According to DFT-r2SCAN, Sr6SnSiNF [F-43m] has a formation energy of -1.22 eV per atom. At the DFT-r2SCAN level, Sr2Fe4GeP3 [Amm2, no. 38] shows a formation energy of -0.56 eV per atom. At the r2SCAN+rVV10 level, MgNi2Ga [P42/mmc, no. 131] shows a formation energy of -0.28 eV per atom. According to SCAN+rVV10, YbFeIn5 [P4/mmm, no. 123] (remark: not the ground state; doubtful: it includes the strain energy of another functional's geometry) has a formation energy of -0.31 eV per atom. At the MS-PBEl level, Co2Ir [I4/mcm, no. 140] (remark: doubtful: it includes the strain energy of another functional's geometry) shows a formation energy of 0.39 eV per atom. At the DFT (LDA) level, CdHg3ZnTe5 [R3m, no. 160] shows a formation energy of -0.17 eV per atom. According to DFT-r2SCAN, Sr2ZrPtO6 [I4/m] has a formation energy of -2.72 eV per atom. At the DFT-HSE06 level, MgSbAlTe4 [I-4] shows a formation energy of -0.42 eV per atom. According to DFT-PBEsol, TaIrCo4 [F-43m, no. 216] has a formation energy of -0.22 eV per atom. At the r2SCAN+D3(BJ) level, C2H6Mg [P21/c, no. 14] shows a formation energy of -0.16 eV per atom. According to DFT (LDA), C10H8Br2Cl2N2Pd [P-1, no. 2] (remark: doubtful: it includes the strain energy of another functional's geometry) has a formation energy of -0.15 eV per atom. According to SevenNet-0 (machine-learned potential), In2Ru [P4/mmm, no. 123] has a formation energy of -0.11 eV per atom. At the PBE+U level, Ca2MnGe2O7 [P-421m, no. 113] shows a formation energy of -2.58 eV per atom. According to DFT-r2SCAN, Sc3S2 [R-3m, no. 166] has a formation energy of -1.70 eV per atom. At the DFT-PBEsol level, Np3Te4 [I-43d] (remark: doubtful) shows a formation energy of -0.50 eV per atom. According to HSE06+D3(BJ), YGaI [P-3m1, no. 164] (remark: doubtful: it includes the strain energy of another functional's geometry) has a formation energy of -1.40 eV per atom. At the DFT-PBEsol level, MgCrF6 [R-3, no. 148] shows a formation energy of -2.87 eV per atom. According to MACE-MPA-0 (machine-learned potential), PtCuGaMg [F-43m, no. 216] has a formation energy of -0.48 eV per atom. According to DFT-HSE06, Mg4PbSiO8 [P3m1, no. 156] has a formation energy of -2.34 eV per atom. At the r2SCAN+D3(BJ) level, Hf3S2Te4 [P3m1, no. 156] shows a formation energy of -1.26 eV per atom. At the mBEEF level, AlBiS [Pnma, no. 62] (remark: doubtful: it includes the strain energy of another functional's geometry) shows a formation energy of -0.61 eV per atom. According to DFT-r2SCAN, MgTaRuPt [F-43m, no. 216] has a formation energy of -0.53 eV per atom. According to RPA@PBEsol, CrRu3 [Pm-3m, no. 221] (remark: doubtful: it includes the strain energy of another functional's geometry) has a formation energy of 0.07 eV per atom. According to DFT-HSE06, Al2SnO5 [Pnnm, no. 58] has a formation energy of -2.45 eV per atom. At the DFT-r2SCAN level, Ge6STe5 [C2/m, no. 12] (remark: doubtful: it includes the strain energy of another functional's geometry) shows a formation energy of 0.01 eV per atom. At the PET-OMAD-S (machine-learned potential) level, Y6ScBN8 [P2/m, no. 10] shows a formation energy of -1.35 eV per atom. According to DFT-HSE06, BaIrPb [P4/nmm] has a formation energy of -0.30 eV per atom. At the DFT-HSE06 level, HgAlBSnO6 [R3, no. 146] (remark: doubtful: it includes the strain energy of another functional's geometry) shows a formation energy of -1.79 eV per atom. At the PET-OMat-S (machine-learned potential) level, NbWTi4Si2C8 [Pm] shows a formation energy of -0.02 eV per atom. At the DFT-HSE06 level, TaAg3 [P4/nmm, no. 129] (remark: doubtful: it includes the strain energy of another functional's geometry) shows a formation energy of 0.09 eV per atom. At the DFT-PBEsol level, Cu2CoS3 [Pmmn, no. 59] shows a formation energy of -0.21 eV per atom. According to PET-MAD-S 1.6 (machine-learned potential), Pb2HFBr2 [P-4m2, no. 115] (remark: doubtful: it relaxed to a cell whose proportions differ from the given one's by over 8%) has a formation energy of -1.15 eV per atom.